Simulation summary

crystal; case; theory; remark; result
bare Ru(0001); "reaction [C5H14NSi]* + CoCp2 → C5H5* + [C5H14NSi]Co(C5H5)* (CoCp2 = bis(cyclopentadienyl)cobalt) at a full inhibitor layer of (dimethylamino)trimethylsilane (bound by SiMe3(NMe2) → SiC5H14N* + ½ H2; 1.9 per nm²), 1.57 nm² cell"; r2SCAN+rVV10; "not checked against measurements; from a constrained structure, not a true saddle; its electronic state is in doubt"; "ΔE‡ relative to the separated reactants 3.11 eV; ΔE‡ (from the adsorbed state) 3.74 eV"
amorphous HfO2 with 6.7 OH per nm²; "reaction O-H* + ZnEt2 → O-ZnEt* + C2H6 (ZnEt2 = diethylzinc) at a full inhibitor layer of butanethiol (bound by BuSH + OH* → C4H9S* + H2O; 3.3 per nm²), less one molecule per cell,, 1.19 nm² cell"; HSE06-D3(BJ)//r2SCAN+rVV10; "not checked against measurements; one patch of a glass that a learned potential made"; "ΔE‡ relative to the separated reactants -0.18 eV; ΔE‡ (from the adsorbed state) 0.60 eV; ETS(inhibited) − ETS(uninhibited), each at its best site 0.27 eV; reaction energy before product desorption, relative to the separated reactants -2.09 eV; net reaction energy with reactants and products at infinite separation -1.67 eV"
bare W(110); reaction MoO2Br2 → MoO2Br* + Br*, 1.13 nm² cell; optB88-vdW//r2SCAN+rVV10; "r2SCAN+rVV10 missed its lab check on barriers; a higher saddle may lie on the way; the saddle may be that of another motion"; "ΔE‡ relative to the separated reactants -4.97 eV; highest barrier measured from an on-path minimum 0.17 eV"
bare Cu(111) surface; "reaction Ru(EtCp)2 → Ru(EtCp)* + EtCp* (Ru(EtCp)2 = bis(ethylcyclopentadienyl)ruthenium) at a full inhibitor layer of (dimethylamino)dimethyl(octyl)silane (bound by SiMe2(nOct)(NMe2) → SiC12H28N* + ½ H2; 1.3 per nm²), cell footprint 1.48 nm²"; r2SCAN+rVV10; "not checked against measurements; a surface atom is drawn up, over an unknown barrier; from a constrained structure, not a true saddle"; "ΔE‡ relative to the separated reactants 3.10 eV; ΔE‡ (from the adsorbed state) 3.85 eV"